First-principles data

| Formula | Theory | Nearest-neighbor Pt distance at the step foot [angstrom] | Atoms-in-molecules (Bader) charge at the step foot [e] | Hirshfeld spin moment, absolute value, at the step's foot [μ_B] |
|---|---|---|---|---|
| isolated Co adatom at the A step of stepped Pt(111) (square microfacet) | DFT (PBEsol) | 2.43 | 0.56 | 2.23 |